DFT results

Formula  Functional  Remark  Harmonic Allen-Feldman heat conductivity at 300 K [W/(m K)]  Thermal diffusivity α at 300 K [mm²/s]
amorphous In0.4Sn0.23Zn0.23W0.14O1.71  r2SCAN+rVV10  a learned potential made the glass; this method failed its lab check; its conductivities tend to be low  0.690  0.286